Computed values

threefold-coordinated O with a dangling bond (bonded to three Hf) near the a-HfO2/monolayer-WS2 interface, 1.8 Å into the amorphous HfO2 from interface 1, total charge 0, reaction: O-H → bare O + H on a nearby anion; HSE06+D3(BJ) (remark: one path at one site in one model; not checked against measurements); forward barrier: 0.68 eV; reverse barrier: 1.11 eV; reaction energy (final less initial state): -0.43 eV